Simulation summary

Q: What does optB86b-vdW give for a parallel bilayer of Sb2Te3 in AbCaB BcAbC stacking (sites lettered from the bottom, anions in capitals) (remark: not checked against measurements; sensitive to the choice of valence shells)?
A: The energy relative to AbCaB CaBcA stacking is 170.92 meV per unit cell and the vertical separation between the closest atomic planes of neighboring layers is 3.821 Å.